DFT results

SrSnO2 (Pmmn) / HSE / calculated minimum direct band gap: 1.919 eV
monoclinic ordered Ge0.125Si0.875 (Cm) / HSE / calculated bandgap energy: 1.09 eV